First-principles data

- low-density amorphous InGaZnO4 (4.75 g/cm³), Zn atom (bonded to 4 O at 1.87 to 2.42 Å), defect-free, quenched sample 7: HSE06 on r2SCAN geometries (remark: such values missed their lab check; a learned potential made the glass) C_Q (e²qQ/h) of ⁶⁷Zn 48.1 MHz